First-principles data

## Sb2STe2 (space group P2/m), -1% uniaxial strain along [010]
B3PW91 results
theoretical smallest direct gap: 1.069 eV
median energy of the optical transitions: 2.626 eV

## MgCdZn3Se5 (space group Imm2)
rSCAN results
theoretical smallest direct gap: 1.707 eV